Formula	Space group	Case	Theory	Remark	Result	measured
SiO2	I4/mcm	-	PBE0@PBE	-	calculated widest band gap in the vicinity of the Fermi level 7.339 eV; calculated HOMO-LUMO gap 7.339 eV	SiO2 (hexagonal, P3121): band gap 8.9 eV (direct)
GeBi2Se2Te2	R-3m	-	PET-OMat-S (machine-learned potential)	without LO-TO splitting	highest optical phonon frequency at Γ 165 cm-1	-
hcp Y	P6_3/mmc	(10-10) surface plane, 18.7 Å thick film	rVV10	-	calculated band gap 0.00 eV	bulk Y (α, P63/mmc): band gap 0 eV (a metal, no gap)
Ca4Se3O	Pm-3m	-	PBEsol	-	mean atomic volume 23.0 Å³ per atom	-
zinc-blende AlAs	F-43m	neutral Al vacancy, 54-atom cell	PBEsol	doubtful: the moment doesn't fit the electron count, so bands are partly filled on this k-mesh	calculated widest band gap in the vicinity of the Fermi level 1.044 eV; calculated HOMO-LUMO gap 0.000 eV	undoped AlAs (F-43m): band gap 2.16 eV (approximate)
GaS	R-3m	sheet, 1 layer	HSE06@PBE	-	electron affinity χ 3.33 eV	-
Sn2GeSeTe2	P3m1	(11-20) surface plane, 8.5 Å thick film	PBEsol	-	electron affinity χ 4.08 eV	-
α-LiFeO2-type LiInO2	-	(100) surface plane, 6.5 Å thick film	r2SCAN	-	surface energy γ 0.89 J m⁻²	-
Hf2GeSiO8	C2/m	-	GW (G0W0@PBE)	-	calculated band gap 3.43 eV	-
Hf2ZrCN2	Imm2	point defect v_Hf× (site 1 of 2), 30-atom host supercell	AM05	-	electronic DOS in a window of about ±0.4 eV centered on the Fermi energy 0.214 states/eV per atom	-
SbVSe4	P-6m2	W substituting for V, under +2% of biaxial strain in the (0001) plane (on the ordered crystal's own axes), 1 in 4	rev-vdW-DF2	doubtful	total spin moment per cell 1.909 μ_B	-
Mo2Se3Te	P3m1	neutral Mo vacancy (next to 3 Se and 3 Te), 24-atom cell	r2SCAN+rVV10	doubtful: the moment doesn't fit the electron count, so bands are partly filled on this k-mesh	total spin moment per cell 0.745 μ_B; max. atomic spin moment ms 0.081 μ_B	-
Pb2ZrTiO6	Pm	neutral O vacancy (next to 2 Ti), 30-atom cell	rSCAN	-	calculated widest band gap in the vicinity of the Fermi level 1.507 eV; calculated HOMO-LUMO gap 1.042 eV	-
TiMo5	P4/mmm	(101) surface plane, 9.0 Å thick film	LDA	-	vacuum work function 4.13 eV	-
In2AlAs2Sb	Imm2	(100) surface plane, 4.4 Å thick film	SCAN	doubtful: it includes the strain energy of another functional's geometry	surface energy γ 0.48 J m⁻²	-
TiMo	Cmmm	-	PBEsol	-	electronic DOS in a window of about ±0.2 eV centered on the Fermi energy 1.213 states/eV per atom; mean carrier speed at the Fermi energy 4.398 10⁵ m/s	-
NaLiTaNbO6	R3	-	HSE06	-	calculated band gap 4.64 eV	-
Sn2GeN4	P2_1/m	-	PBE	-	calculated band gap 0.60 eV	-
WMo2S3Se3	Cm	nanosheet, 2-layer-thick film	PBE+D3(BJ)	-	mean nearest-neighbor separation 2.446 Å; distance between the outermost atomic planes 9.484 Å; average layer spacing d_avg 6.231 Å	-
RuRh	C2/m	(001) surface plane, 4.6 Å thick film	PBE	-	mean nearest-neighbor separation 2.560 Å; geometric slab thickness excluding atomic radii 3.265 Å; smallest interatomic separation 2.560 Å	-
Ga3Al2As4Sb	Cm	point defect v_Al× (next to 4 As), 30-atom host supercell	PBEsol	doubtful: the moment doesn't fit the electron count, so bands are partly filled on this k-mesh	total spin moment per cell 0.554 μ_B; max. atomic spin moment ms 0.076 μ_B	-
NiMn	R-3m	(10-10) surface plane, 3.5 Å thick film	r2SCAN	doubtful	surface energy γ 3.03 J m⁻²	-
2H-SiC	P6_3mc	(10-10) surface plane, 10.7 Å thick hydrogen-passivated film	HSE06	-	E_vac − E_VBM 5.56 eV	-
WSSe	R3m	nanosheet, 2-layer-thick film	r2SCAN	doubtful	average electron effective mass 0.63 m0	-
ZrN	P6_3/mmc	(10-10) surface plane, 8.2 Å thick film	PBEsol	-	electronic DOS in a window of about ±0.2 eV centered on the Fermi energy 0.378 states/eV per atom	-
C11b Cr2Al	I4/mmm	(100) surface plane, 7.3 Å thick film	r2SCAN	doubtful	mean nearest-neighbor separation 2.338 Å; geometric slab thickness excluding atomic radii 6.078 Å; smallest interatomic separation 2.161 Å	-
TiNb4AlC2	P-6m2	(11-20) surface plane, 6.1 Å thick film	PBEsol	-	mean nearest-neighbor separation 2.254 Å; geometric slab thickness excluding atomic radii 4.533 Å; smallest interatomic separation 2.043 Å	-
CuSnO2	P4mm	sheet, 2 layers	LDA	doubtful: the k-mesh, or the interpolation on it, may be too coarse	vacuum work function 5.33 eV	-
Ta	-	(001) thin film, t ≈ 10 Å, outermost Ta atoms replaced with Au	SCAN	-	vacuum work function 5.11 eV	-
Ag2PdSn	Pmmn	(100) surface plane, 9.3 Å thick film	PBE	-	vacuum work function 4.58 eV	-
In2Cu	Fm-3m	point defect Cu_In×, 24-atom host supercell	PBEsol	-	average outward displacement of the defect's nearest neighbors -0.033 Å; maximum host-atom displacement 0.109 Å	-
HfZr	R-3m	-	PET-OMAD-S (machine-learned potential)	-	mean atomic volume 21.9 Å³ per atom	-